Relaxed structures from a DFT study of these cases:
- W on Ga's site with added H near the interface of amorphous Al2O3 on β-Ga2O3(-201)
- W on Ga's site near the interface of amorphous Al2O3 on β-Ga2O3(-201)

They can include metastable forms and reference structures, such as a clean host or a free molecule. Learned potentials proposed many of the starting structures, and made any amorphous part.

A periodic cell (Al48Ga59HO162W, charge +2, net moment 2 μB), relaxed in r2SCAN:
271
Lattice="10.5862 0 0 0.3246 10.5813 0 0 0 25.3893" pbc="T T T"
Al 0.465 9.911 0.04
Ga 5.977 8.665 0.148
Ga 3.686 6.638 0.227
Ga 7.824 0.13 0.437
Ga 9.885 2.228 0.373
Ga 1.694 4.215 0.466
O 3.384 4.84 0.818
O 5.455 6.923 0.787
O 7.613 9.057 1.045
O 0.989 2.648 1.094
O 0.412 5.502 1.073
O 4.768 9.937 1.107
O 9.592 0.45 1.186
O 3.886 1.896 1.25
O 6.206 4.007 1.171
O 8.403 6.122 1.153
O 6.656 1.422 1.269
O 2.614 7.677 1.277
O 10.494 8.471 1.302
O 1.853 10.41 1.312
O 8.803 3.369 1.395
Ga 6.458 5.862 2.024
Ga 4.345 3.744 2.091
Ga 2.085 1.579 2.239
Ga 1.046 7.165 2.236
Ga 8.7 7.998 2.185
Ga 3.217 9.254 2.166
Ga 5.072 0.772 2.428
Ga 7.272 2.879 2.492
Ga 9.383 4.928 2.468
Ga 10.85 10.09 2.633
O 4.943 5.287 3.132
O 2.766 3.193 3.161
O 7.129 7.333 3.153
O 3.322 0.358 3.3
O 5.511 2.499 3.339
O 9.902 6.692 3.252
O 7.676 4.615 3.358
O 2.074 6.013 3.425
O 4.29 8.167 3.418
O 1.499 8.807 3.4
O 0.637 1.053 3.489
O 9.27 9.418 3.455
O 6.46 10.231 3.511
O 8.332 1.743 3.597
O 10.521 3.909 3.563
Ga 3.786 6.474 3.949
Ga 5.994 8.507 4.005
Ga 7.803 0.075 4.142
Ga 10.017 2.243 4.14
Ga 1.659 4.34 4.06
Ga 9.759 6.857 5.116
Ga 3.203 0.484 5.152
Ga 5.392 2.611 5.192
Ga 7.574 4.739 5.204
Ga 1.386 8.927 5.234
O 4.898 0.928 5.73
O 9.274 5.187 5.738
O 0.849 7.257 5.745
O 7.084 3.056 5.76
O 3.066 9.402 5.765
O 2.069 1.689 5.945
O 4.232 3.809 5.923
O 1.498 4.465 5.929
O 6.41 5.934 5.922
O 3.665 6.576 5.863
O 8.606 8.027 5.927
O 5.862 8.678 5.893
O 7.693 0.23 5.985
O 9.88 2.367 5.991
O 10.799 10.143 5.961
Ga 2.69 3.215 6.939
Ga 4.867 5.347 6.908
Ga 1.906 6.204 6.938
Ga 7.052 7.46 6.929
Ga 4.103 8.31 6.933
Ga 9.233 9.564 6.95
Ga 0.507 1.112 6.954
Ga 8.123 1.993 7.002
Ga 10.304 4.118 6.979
Ga 6.265 10.438 6.961
O 9.33 0.743 7.994
O 6.573 1.39 8.005
O 0.934 2.878 7.982
O 8.753 3.535 8.019
O 3.123 4.977 7.961
O 0.374 5.632 8.026
O 5.274 7.081 7.967
O 2.534 7.73 7.979
O 7.468 9.189 7.978
O 4.729 9.841 7.986
O 1.546 0.06 8.19
O 3.731 2.166 8.199
O 5.895 4.282 8.195
O 8.063 6.39 8.184
O 10.262 8.506 8.183
Ga 3.251 0.473 8.719
Ga 5.428 2.595 8.746
Ga 9.755 6.831 8.722
Ga 1.375 8.955 8.7
Ga 7.583 4.724 8.771
Ga 9.21 0.849 9.844
Ga 0.793 3.009 9.826
Ga 3.086 5.011 9.795
Ga 5.175 7.207 9.822
Ga 7.375 9.315 9.834
O 0.307 1.334 10.412
O 2.509 3.374 10.408
O 4.743 5.513 10.416
O 6.854 7.651 10.421
O 9.055 9.756 10.433
O 3.138 0.572 10.593
O 8.064 2.058 10.634
O 5.319 2.705 10.624
O 10.239 4.197 10.643
O 7.495 4.844 10.65
O 9.63 6.941 10.582
O 1.279 9.079 10.556
O 6.201 10.507 10.607
O 4.013 8.349 10.67
O 2.118 6.033 10.997
Ga 1.346 0.231 11.579
Ga 6.51 1.455 11.613
Ga 3.568 2.271 11.576
Ga 8.691 3.6 11.639
Ga 5.783 4.457 11.631
Ga 2.395 7.901 11.645
Ga 4.656 9.915 11.609
Ga 0.183 5.783 11.654
Ga 7.878 6.608 11.677
Ga 10.102 8.67 11.696
O 2.011 1.753 12.632
O 4.147 3.883 12.625
O 0.727 7.431 12.552
O 10.723 10.241 12.632
O 4.734 1.113 12.688
O 6.935 3.259 12.706
O 6.298 6.025 12.694
O 8.526 8.124 12.68
O 2.857 9.613 12.653
O 9.073 5.404 12.751
O 7.521 0.408 12.851
O 9.688 2.517 12.879
O 5.699 8.903 12.867
O 1.055 4.614 12.965
W 2.848 5.2 13.051
O 3.447 7.025 13.175
Ga 9.218 0.821 13.374
Ga 0.803 2.855 13.39
Ga 7.389 9.321 13.435
Ga 5.247 7.27 13.516
Al 2.702 9.761 14.415
Al 4.656 1.144 14.488
Al 6.884 3.349 14.496
Al 9.106 5.531 14.555
H 2.673 7.504 14.579
O 6.269 1.737 14.946
O 4.375 10.105 14.95
O 8.531 3.893 15.045
O 2.844 4.898 15.044
O 2.141 8.176 15.073
O 1.24 0.265 15.163
O 9.054 0.989 15.214
O 5.659 4.502 15.171
O 10.748 5.88 15.231
O 3.528 2.246 15.333
O 0.839 2.991 15.255
O 7.96 6.676 15.326
O 7.236 9.485 15.288
O 5.296 7.364 15.377
Al 0.582 7.516 15.708
O 9.943 8.76 15.68
Al 6.388 6.025 15.906
Al 1.889 1.677 16.01
Al 4.069 3.865 15.998
Al 7.215 0.707 16.147
Al 1.263 4.619 16.118
Al 9.491 2.734 16.238
Al 5.462 9.084 16.226
Al 10.41 10.434 16.332
Al 8.299 8.335 16.457
O 5.567 0.206 17.02
O 7.848 2.32 17.003
O 10.589 1.494 17.136
O 10.394 4.114 17.178
O 2.618 4.231 17.314
O 8.634 10.295 17.308
O 6.784 5.245 17.425
O 1.233 7.203 17.356
O 6.673 8.163 17.4
O 3.911 9.182 17.395
O 2.559 1.202 17.619
O 5.018 3.467 17.621
O 1.042 9.748 17.568
O 9.118 7.138 17.716
Al 2.319 8.567 17.826
Al 4.067 0.294 17.953
Al 6.872 3.383 18.081
Al 0.983 0.736 18.412
Al 8.048 5.886 18.408
Al 3.75 4.13 18.666
Al 10.584 7.343 18.71
Al 7.779 0.543 18.9
Al 10.163 4.074 18.91
O 8.402 4.226 18.973
O 6.594 1.904 19.174
Al 6.629 8.296 19.175
O 4.149 5.561 19.64
O 10.671 5.725 19.554
O 2.302 8.067 19.559
O 4.354 0.476 19.703
O 0.492 2.829 19.789
O 7.447 6.802 19.773
O 4.962 8.357 19.778
O 7.567 9.634 19.77
O 9.181 0.702 19.898
O 10.329 8.576 19.926
O 1.19 0.206 20.017
O 3.462 2.965 19.969
Al 3.695 7.178 20.17
Al 5.196 2.083 20.311
Al 1.936 3.066 20.827
Al 4.416 9.741 20.838
Al 1.245 9.145 20.895
Al 9.057 9.605 20.93
Al 10.53 1.268 20.984
O 5.815 3.71 20.973
Al 0.314 5.809 21.322
Al 5.024 5.267 21.364
Al 7.971 6.484 21.448
O 1.644 4.648 21.668
O 9.235 5.226 21.836
O 4.09 6.829 21.834
O 2.918 9.423 21.799
O 0.947 7.33 21.95
O 8.658 8.022 21.943
O 10.596 10.216 21.941
O 5.392 1.466 21.993
O 1.556 1.842 21.979
O 6.395 6.213 22.115
O 5.546 9.313 22.118
O 9.494 2.202 22.25
O 8.148 10.561 22.328
Al 6.165 0.066 22.777
Al 5.608 3.117 22.796
O 4.268 4.363 22.758
Al 8.89 3.725 22.922
Al 5.49 7.633 22.866
Al 2.636 4.737 23.184
Al 9.244 0.65 23.268
O 7.194 3.692 23.504
Al 3.117 9.405 23.596
Al 1.741 1.71 23.709
Al 1.002 7.365 23.709
Al 8.637 8.268 23.708
O 6.929 7.946 24.008
O 3.066 0.528 24.115
O 2.053 3.396 24.169
O 2.201 6.129 24.196
O 9.893 7.02 24.215
O 4.274 8.145 24.205
O 1.527 8.944 24.255
O 0.237 1.009 24.367
O 5.284 2.404 24.43
O 9.767 4.142 24.407
O 9.413 9.711 24.413
O 6.216 10.485 24.525
O 8.266 1.652 24.681
Al 4.501 0.958 25.168
Al 6.833 2.871 25.174
Al 9.605 5.649 25.296

A periodic cell (Al48Ga59HO162W, charge +2, net moment 2 μB), relaxed in r2SCAN:
271
Lattice="10.5862 0 0 0.3246 10.5813 0 0 0 25.3893" pbc="T T T"
Al 0.456 9.919 0.035
Ga 5.971 8.67 0.143
Ga 3.682 6.646 0.224
Ga 7.825 0.132 0.428
Ga 9.879 2.241 0.354
Ga 1.691 4.223 0.447
O 3.378 4.846 0.828
O 5.448 6.933 0.799
O 0.985 2.661 1.094
O 0.398 5.503 1.078
O 7.602 9.068 1.054
O 4.764 9.943 1.112
O 9.588 0.458 1.188
O 3.881 1.902 1.245
O 6.208 4.009 1.165
O 8.39 6.125 1.166
O 6.654 1.424 1.272
O 2.613 7.681 1.288
O 10.489 8.48 1.312
O 1.849 10.419 1.318
O 8.819 3.376 1.414
Ga 6.464 5.872 2.023
Ga 4.345 3.753 2.087
Ga 2.083 1.592 2.232
Ga 1.042 7.174 2.239
Ga 8.697 8.011 2.186
Ga 3.215 9.266 2.164
Ga 5.074 0.784 2.419
Ga 7.276 2.89 2.48
Ga 9.392 4.936 2.474
Ga 10.849 10.103 2.631
O 4.947 5.296 3.139
O 2.773 3.198 3.176
O 7.131 7.345 3.168
O 3.323 0.376 3.301
O 5.512 2.517 3.338
O 9.903 6.706 3.26
O 7.676 4.629 3.359
O 2.073 6.029 3.44
O 4.287 8.186 3.429
O 1.497 8.822 3.407
O 0.639 1.065 3.499
O 9.27 9.432 3.466
O 6.454 10.253 3.524
O 8.327 1.765 3.612
O 10.524 3.929 3.584
Ga 3.789 6.489 3.946
Ga 5.993 8.526 4.003
Ga 7.803 0.092 4.141
Ga 10.017 2.258 4.138
Ga 1.667 4.351 4.065
Ga 3.203 0.52 5.146
Ga 9.766 6.883 5.12
Ga 5.391 2.648 5.185
Ga 7.573 4.771 5.196
Ga 1.393 8.953 5.237
O 4.894 0.969 5.74
O 9.269 5.218 5.749
O 7.078 3.095 5.774
O 0.851 7.288 5.764
O 3.068 9.442 5.774
O 1.506 4.491 5.941
O 3.673 6.606 5.87
O 8.622 8.054 5.947
O 5.868 8.708 5.898
O 7.699 0.261 5.989
O 2.08 1.716 5.973
O 9.887 2.395 5.996
O 4.241 3.837 5.955
O 6.424 5.96 5.951
O 10.809 10.166 5.983
Ga 4.866 5.385 6.926
Ga 1.915 6.236 6.946
Ga 7.064 7.494 6.937
Ga 4.111 8.347 6.928
Ga 0.515 1.138 6.964
Ga 8.128 2.025 6.992
Ga 2.694 3.253 6.962
Ga 10.312 4.147 6.972
Ga 9.243 9.593 6.96
Ga 6.27 10.477 6.951
O 9.334 0.783 7.996
O 6.577 1.433 8.01
O 0.94 2.909 7.998
O 8.766 3.562 8.031
O 3.122 5.027 7.99
O 0.372 5.656 8.029
O 5.286 7.121 7.976
O 2.545 7.774 7.98
O 7.47 9.231 7.978
O 4.739 9.88 7.991
O 1.543 0.087 8.227
O 3.721 2.211 8.241
O 5.893 4.34 8.233
O 8.084 6.443 8.223
O 10.266 8.547 8.226
Ga 3.255 0.503 8.721
Ga 5.429 2.641 8.745
Ga 1.387 8.975 8.731
Ga 7.598 4.764 8.753
Ga 9.787 6.862 8.751
Ga 9.207 0.934 9.834
Ga 0.818 3.051 9.836
Ga 3.004 5.162 9.833
Ga 5.184 7.262 9.822
Ga 7.348 9.387 9.819
O 0.308 1.384 10.426
O 6.862 7.714 10.43
O 9.027 9.844 10.42
O 2.493 3.51 10.463
O 4.676 5.606 10.481
O 5.873 0.014 10.598
O 3.124 0.636 10.604
O 8.068 2.134 10.646
O 5.324 2.78 10.627
O 7.516 4.905 10.643
O 9.68 7.012 10.64
O 4.029 8.445 10.63
O 1.251 9.113 10.61
O 10.294 4.244 10.703
O 1.871 6.333 10.711
Ga 1.348 0.295 11.617
Ga 6.509 1.529 11.629
Ga 3.556 2.34 11.561
Ga 5.807 4.515 11.596
Ga 0.279 5.812 11.648
Ga 2.45 7.93 11.612
Ga 10.078 8.774 11.62
Ga 4.665 9.998 11.606
Ga 8.703 3.666 11.651
Ga 7.912 6.667 11.66
O 2.01 1.842 12.629
O 4.207 3.862 12.644
O 10.712 10.296 12.64
O 4.732 1.172 12.694
O 6.932 3.325 12.732
O 9.116 5.438 12.746
O 6.346 6.064 12.696
O 8.554 8.186 12.677
O 2.87 9.623 12.658
O 0.696 7.564 12.762
O 5.731 8.973 12.824
O 7.534 0.489 12.855
O 9.73 2.621 12.868
O 3.515 6.913 12.948
O 1.298 4.817 13.097
Ga 9.236 0.93 13.359
Ga 0.847 2.999 13.402
Ga 5.268 7.344 13.445
Ga 7.415 9.391 13.43
W 3.236 5.145 13.581
H 0.615 5.489 14.23
Al 2.768 9.743 14.43
Al 4.629 1.224 14.499
Al 6.811 3.419 14.53
Al 8.953 5.539 14.534
Al 0.504 7.779 14.542
O 4.417 10.17 14.926
O 6.237 1.803 15.009
O 10.69 6.008 14.96
O 1.26 0.251 15.129
O 8.466 3.923 15.07
O 9.061 1.01 15.195
O 0.706 2.925 15.231
O 5.524 4.59 15.199
O 2.119 8.24 15.152
O 7.932 6.731 15.31
O 5.27 7.412 15.296
O 7.23 9.518 15.267
O 3.484 2.335 15.36
O 2.757 5.003 15.41
O 9.927 8.785 15.401
Al 1.802 1.695 16.027
Al 6.367 6.162 16.003
Al 7.253 0.708 16.135
Al 9.598 2.734 16.204
Al 4.064 3.826 16.238
Al 5.509 9.092 16.16
Al 10.448 10.379 16.202
Al 8.409 8.334 16.46
Al 1.394 5.088 16.713
O 7.945 2.284 17.041
Al 2.294 8.324 16.981
O 5.596 0.141 17.057
O 0.083 1.387 17.129
O 10.471 4.182 17.221
O 3.906 9.057 17.247
O 8.682 10.209 17.242
O 1.446 6.778 17.331
O 6.686 8.048 17.33
O 6.906 5.235 17.387
O 0.994 9.472 17.448
O 2.57 1.036 17.554
O 2.68 4.136 17.565
O 5.104 3.478 17.722
O 9.276 7.184 17.692
Al 4.055 0.138 17.945
Al 6.978 3.374 18.132
Al 1.037 0.434 18.317
Al 8.186 5.927 18.373
Al 0.29 7.408 18.724
Al 3.864 4.086 18.845
Al 7.782 0.49 18.865
Al 10.183 4.07 18.972
O 8.438 4.234 18.988
Al 6.587 8.239 19.134
O 6.632 1.872 19.18
O 10.683 5.722 19.561
O 2.075 7.87 19.603
O 4.362 0.425 19.68
O 4.189 5.568 19.689
O 7.459 6.78 19.729
O 4.887 8.332 19.715
O 7.53 9.589 19.713
O 9.155 0.655 19.888
O 0.463 2.837 19.863
O 10.276 8.564 19.936
O 1.168 0.137 19.973
O 3.487 2.891 20.061
Al 3.582 7.168 20.154
Al 5.224 2.025 20.309
Al 4.4 9.7 20.82
Al 10.524 1.237 20.937
Al 1.926 3.035 20.853
Al 1.214 9.073 20.877
Al 9.044 9.572 20.904
O 5.806 3.703 20.953
Al 0.32 5.799 21.323
Al 5.035 5.289 21.37
Al 7.979 6.474 21.412
O 1.66 4.637 21.675
O 9.234 5.21 21.831
O 4.08 6.845 21.827
O 2.903 9.389 21.777
O 8.637 8.008 21.942
O 10.59 10.207 21.935
O 5.403 1.451 21.995
O 1.55 1.786 21.975
O 0.904 7.31 21.999
O 6.404 6.225 22.096
O 5.541 9.296 22.093
O 9.485 2.183 22.238
O 8.138 10.532 22.317
Al 6.159 0.042 22.769
Al 5.603 3.112 22.779
O 4.289 4.384 22.771
Al 8.886 3.709 22.908
Al 5.479 7.628 22.854
Al 9.247 0.629 23.237
Al 2.648 4.738 23.183
O 7.187 3.685 23.492
Al 3.096 9.387 23.576
Al 1.733 1.695 23.701
Al 0.976 7.35 23.742
Al 8.622 8.263 23.698
O 6.913 7.947 24.01
O 3.054 0.509 24.109
O 2.061 3.384 24.158
O 2.188 6.112 24.219
O 9.864 7.015 24.241
O 4.262 8.14 24.205
O 1.516 8.933 24.268
O 0.228 1.006 24.37
O 5.268 2.4 24.42
O 9.754 4.125 24.411
O 9.401 9.708 24.414
O 6.201 10.48 24.519
O 8.255 1.655 24.681
Al 4.486 0.953 25.156
Al 6.817 2.865 25.156
Al 9.581 5.634 25.301

A periodic cell (Al48Ga59HO162W, charge +1, net moment 1 μB), relaxed in r2SCAN:
271
Lattice="10.5862 0 0 0.3246 10.5813 0 0 0 25.3893" pbc="T T T"
Al 0.454 9.93 0.022
Ga 5.968 8.677 0.124
Ga 3.679 6.654 0.21
Ga 9.878 2.25 0.34
Ga 7.826 0.139 0.415
Ga 1.69 4.23 0.438
O 3.378 4.852 0.816
O 5.447 6.938 0.784
O 7.602 9.072 1.036
O 0.985 2.667 1.083
O 0.396 5.509 1.066
O 4.762 9.947 1.1
O 9.589 0.464 1.175
O 3.881 1.907 1.234
O 6.209 4.013 1.151
O 8.388 6.131 1.158
O 6.652 1.428 1.26
O 2.612 7.687 1.278
O 10.489 8.486 1.302
O 1.849 10.424 1.307
O 8.823 3.381 1.409
Ga 6.464 5.879 2.01
Ga 4.345 3.758 2.077
Ga 2.083 1.596 2.221
Ga 1.044 7.179 2.234
Ga 8.696 8.018 2.176
Ga 3.216 9.27 2.157
Ga 5.075 0.788 2.409
Ga 7.277 2.894 2.47
Ga 9.393 4.941 2.468
Ga 10.85 10.107 2.621
O 4.948 5.302 3.125
O 2.773 3.204 3.162
O 7.13 7.352 3.153
O 3.325 0.381 3.29
O 5.513 2.522 3.328
O 7.676 4.633 3.349
O 9.905 6.71 3.252
O 2.079 6.029 3.425
O 4.292 8.186 3.415
O 1.498 8.826 3.398
O 9.269 9.438 3.45
O 0.639 1.069 3.485
O 6.46 10.254 3.507
O 8.33 1.765 3.597
O 10.531 3.93 3.571
Ga 3.793 6.492 3.943
Ga 5.996 8.53 3.999
Ga 7.804 0.095 4.138
Ga 10.019 2.261 4.13
Ga 1.671 4.354 4.061
Ga 3.21 0.525 5.14
Ga 9.775 6.881 5.119
Ga 5.395 2.65 5.181
Ga 7.576 4.77 5.191
Ga 1.403 8.951 5.234
O 4.909 0.964 5.718
O 9.278 5.211 5.728
O 0.866 7.281 5.745
O 7.088 3.088 5.756
O 3.083 9.44 5.75
O 4.246 3.843 5.944
O 1.513 4.491 5.932
O 6.431 5.961 5.945
O 3.684 6.607 5.86
O 8.629 8.056 5.936
O 5.88 8.708 5.889
O 7.708 0.257 5.982
O 2.084 1.72 5.959
O 9.892 2.39 5.984
O 10.816 10.163 5.974
Ga 4.87 5.388 6.931
Ga 7.078 7.491 6.94
Ga 4.121 8.35 6.921
Ga 6.279 10.477 6.949
Ga 0.524 1.136 6.962
Ga 8.136 2.021 6.987
Ga 2.699 3.257 6.964
Ga 10.317 4.145 6.964
Ga 1.921 6.237 6.952
Ga 9.255 9.586 6.966
O 9.343 0.776 7.99
O 6.584 1.433 7.996
O 0.943 2.906 7.985
O 8.772 3.56 8.012
O 3.129 5.034 7.992
O 0.37 5.654 8.005
O 5.3 7.125 7.968
O 2.553 7.786 7.954
O 7.482 9.229 7.975
O 4.747 9.882 7.975
O 1.556 0.076 8.209
O 3.746 2.192 8.198
O 5.914 4.332 8.211
O 8.11 6.439 8.212
O 10.282 8.53 8.221
Ga 3.262 0.501 8.718
Ga 5.437 2.642 8.736
Ga 7.614 4.764 8.748
Ga 1.397 8.969 8.745
Ga 9.809 6.85 8.79
Ga 9.221 0.924 9.836
Ga 0.822 3.053 9.833
Ga 5.202 7.261 9.821
Ga 7.369 9.375 9.826
Ga 2.989 5.183 9.858
O 0.325 1.379 10.406
O 2.539 3.458 10.369
O 4.706 5.59 10.438
O 6.882 7.702 10.424
O 9.048 9.832 10.415
O 5.886 0.007 10.586
O 3.138 0.633 10.595
O 8.08 2.133 10.625
O 5.336 2.777 10.615
O 7.538 4.9 10.63
O 1.785 6.419 10.571
O 4.035 8.444 10.609
O 1.259 9.133 10.613
O 10.304 4.253 10.687
O 9.676 7.007 10.663
Ga 1.357 0.309 11.624
Ga 6.527 1.525 11.616
Ga 3.571 2.337 11.55
Ga 5.849 4.514 11.568
Ga 2.447 7.925 11.598
Ga 10.097 8.766 11.648
Ga 4.672 9.99 11.601
Ga 8.726 3.667 11.655
Ga 0.289 5.807 11.716
Ga 7.936 6.662 11.69
H 2.765 5.088 11.85
O 2.016 1.875 12.612
O 2.881 9.623 12.649
O 10.722 10.308 12.629
O 4.74 1.158 12.679
O 6.966 3.316 12.709
O 4.343 3.813 12.723
O 6.345 6.063 12.672
O 8.559 8.196 12.676
O 7.545 0.484 12.839
O 9.741 2.603 12.848
O 9.119 5.436 12.769
O 0.709 7.553 12.778
O 5.739 8.959 12.811
O 3.543 6.912 12.925
O 1.236 4.805 13.1
Ga 9.243 0.927 13.36
Ga 0.837 3.034 13.416
W 3.222 5.1 13.416
Ga 7.418 9.393 13.423
Ga 5.281 7.336 13.454
Al 2.766 9.717 14.425
Al 4.636 1.209 14.488
Al 6.828 3.416 14.51
Al 9.078 5.515 14.595
Al 0.522 7.651 14.602
O 4.424 10.152 14.915
O 6.248 1.794 14.986
O 1.267 0.232 15.125
O 8.477 3.897 15.074
O 9.053 0.995 15.19
O 0.69 2.89 15.234
O 5.538 4.58 15.188
O 2.669 4.942 15.21
O 10.681 6.016 15.169
O 2.142 8.217 15.152
O 3.484 2.308 15.339
O 7.942 6.701 15.297
O 5.281 7.395 15.299
O 7.231 9.511 15.255
O 9.944 8.77 15.388
Al 1.803 1.687 16.008
Al 6.381 6.12 15.964
Al 7.262 0.695 16.117
Al 9.594 2.72 16.208
Al 4.026 3.839 16.166
Al 5.519 9.08 16.159
Al 10.451 10.354 16.187
Al 8.424 8.302 16.43
Al 1.243 5.165 16.479
O 5.6 0.143 17.046
Al 2.304 8.314 16.972
O 0.071 1.363 17.124
O 7.935 2.259 17.056
O 10.436 4.157 17.203
O 3.913 9.06 17.245
O 8.683 10.201 17.231
O 1.464 6.784 17.342
O 6.696 8.062 17.323
O 2.663 4.235 17.42
O 6.893 5.231 17.386
O 1.003 9.46 17.446
O 2.567 1.043 17.544
O 5.067 3.484 17.68
O 9.268 7.185 17.698
Al 4.056 0.147 17.924
Al 6.951 3.383 18.108
Al 1.039 0.425 18.297
Al 8.174 5.929 18.365
Al 3.797 4.125 18.75
Al 0.292 7.413 18.697
Al 7.772 0.517 18.831
Al 10.175 4.085 18.942
O 8.423 4.24 18.989
Al 6.591 8.257 19.113
O 6.604 1.891 19.17
O 10.67 5.733 19.553
O 2.075 7.892 19.613
O 4.339 0.441 19.666
O 4.169 5.571 19.66
O 7.445 6.791 19.719
O 4.89 8.343 19.705
O 7.52 9.613 19.701
O 9.132 0.672 19.882
O 0.443 2.855 19.857
O 10.272 8.574 19.921
O 1.153 0.154 19.96
O 3.456 2.934 19.998
Al 3.582 7.177 20.125
Al 5.191 2.054 20.281
Al 1.914 3.057 20.828
Al 4.39 9.711 20.802
Al 10.511 1.256 20.911
Al 1.207 9.086 20.858
Al 9.034 9.59 20.874
O 5.79 3.711 20.953
Al 5.015 5.294 21.343
Al 0.306 5.814 21.306
Al 7.966 6.485 21.396
O 1.645 4.652 21.667
O 9.222 5.226 21.83
O 4.07 6.854 21.804
O 2.895 9.41 21.768
O 8.626 8.021 21.924
O 10.581 10.224 21.921
O 5.376 1.463 21.974
O 1.555 1.807 21.956
O 0.889 7.32 21.994
O 6.391 6.229 22.081
O 5.528 9.307 22.082
O 9.48 2.197 22.231
O 8.127 10.543 22.31
Al 6.144 0.059 22.747
Al 5.591 3.124 22.76
O 4.274 4.396 22.76
Al 5.469 7.634 22.831
Al 8.878 3.723 22.894
Al 9.243 0.637 23.217
Al 2.634 4.75 23.168
O 7.179 3.691 23.48
Al 3.091 9.397 23.56
Al 1.729 1.707 23.68
Al 0.968 7.36 23.732
Al 8.614 8.277 23.677
O 6.905 7.954 23.992
O 3.046 0.518 24.1
O 2.052 3.395 24.148
O 2.18 6.121 24.212
O 9.855 7.028 24.234
O 4.255 8.145 24.19
O 1.513 8.942 24.259
O 0.226 1.017 24.356
O 5.26 2.408 24.405
O 9.744 4.134 24.402
O 9.398 9.718 24.401
O 6.192 10.489 24.501
O 8.252 1.664 24.673
Al 4.48 0.961 25.142
Al 6.811 2.87 25.139
Al 9.577 5.644 25.292
